Calculated properties

Calculations on the reaction SnH₂(AsH₃)(g) + e⁻ → SnH(AsH₃)⁺(g) + H(g) + 2e⁻ with PBE0-D3(BJ)//ωB97X-D3(BJ) (remark: not checked against measurements) yield a 0 K thermochemical limit for the reaction of 9.03 eV.

With ωB97M-V//ωB97X-D3(BJ), we obtain for the gas-phase dissociative electron attachment e⁻ + MoO2(Me-amd)2 → MoO(Me-amd)2 + O⁻ (Me-amd: N,N'-dimethylacetamidinato) (remark: not checked against measurements) a 0 K thermochemical limit for the reaction of 3.33 eV.

Calculations on the gas-phase dissociative electron attachment e⁻ + SnMe2Br → SnMe2 + Br⁻ with PBE0-D3(BJ)//ωB97X-D3(BJ) (remark: not checked against measurements) yield a 0 K thermochemical limit for the reaction of -0.70 eV.

With ωB97M-V//ωB97X-D3(BJ), we obtain for the gas-phase dissociative ionization e⁻ + GeF4(SMe2) → GeF4⁺ + Me2S + 2 e⁻ (remark: not checked against measurements) a 0 K thermochemical limit for the reaction of 15.16 eV.